Simulation summary

Calculations on C₄H₁₀Se (P2₁) (at 2 GPa) with r²SCAN+D3(BJ) (remark: without LO-TO splitting) yield a highest zone-center phonon frequency of 3155 cm⁻¹. Calculations on C₂₈H₂₆N₄S₄ (P-1) with r²SCAN+D3(BJ) (remark: without LO-TO splitting) yield a highest zone-center phonon frequency of 3112 cm⁻¹. With HSE06 hybrid DFT, we obtain for Sn₂InPd₄Sb (Pmm2) (remark: without LO-TO splitting) a highest zone-center phonon frequency of 176 cm⁻¹. With PET-MAD-S 1.6 (machine-learned potential), we obtain for CuZr₃As (Cmcm) (remark: without LO-TO splitting) a highest zone-center phonon frequency of 311 cm⁻¹. Calculations on ordered Ta₀.₅Nb₀.₅Mo (Pmmm) (-2% biaxial strain in the (010) plane) with DFT (PBEsol) (remark: without LO-TO splitting) yield a highest zone-center phonon frequency of 271 cm⁻¹. Calculations on Mo₂PbCaO₈ (I-4) with SevenNet-l3i5 (machine-learned potential) (remark: without LO-TO splitting) yield a highest zone-center phonon frequency of 831 cm⁻¹. With AM05, we obtain for PbTa₂ (I4/mmm) (remark: without LO-TO splitting) a highest zone-center phonon frequency of 164 cm⁻¹. Calculations on Al₂YBN₄ (P2/m) with PET-OMat-S (machine-learned potential) (remark: without LO-TO splitting) yield a highest zone-center phonon frequency of 733 cm⁻¹. With MACE-MPA-0 (machine-learned potential), we obtain for NiSn2 (I4/mcm) (remark: without LO-TO splitting) a highest zone-center phonon frequency of 173 cm⁻¹. Calculations on AgSrBaAs (F-43m) with DFT (PBEsol) (remark: without LO-TO splitting) yield a highest zone-center phonon frequency of 108 cm⁻¹. With MACE-MPA-0 (machine-learned potential), we obtain for KCs₂HTe₂O₈ (C2/m) (remark: without LO-TO splitting) a highest zone-center phonon frequency of 1454 cm⁻¹. With SevenNet-l3i5 (machine-learned potential), we obtain for Ba₂KO₆I (R-3) (remark: without LO-TO splitting) a highest zone-center phonon frequency of 653 cm⁻¹.